Na2MoOBr5 (I4mm)
functional: HSE06
remark: not the ground state
theoretical density: 2.843 g/cm^3
avg. NN distance rNN: 2.463 Å
lattice parameter a: 7.531 Å
average of the 12 shortest interatomic distances from the Na site: 3.894 Å